Formula  Space group  Theory  Result
Zr4N2O5  I4cm  DFT-r2SCAN  average electron effective mass 0.83 m0
Ti2S3Te  P3m1  vdW-DF3-opt2  D(E) averaged from about 0.2 eV below to about 0.2 eV above E_F 0.368 states/eV per atom